Simulation summary

Compound, Space group, Case, Method, Remark, Specific surface energy [J m⁻²]
KAs, P212121, "(001) surface, 5.8 Å film", r²SCAN, -, 0.23
Sb2Te3(100) slab, #43, slab thickness = 9.9 Å, LDA, -, 0.45
SnCa2Se4(010) slab, #55, slab thickness = 5.8 Å, r2SCAN+SOC, doubtful: it includes the strain energy of another functional's geometry, 0.64
IrSr2Ge(010) slab, #38, slab thickness = 11.8 Å, vdW-DF2, doubtful: it includes the strain energy of another functional's geometry, 0.72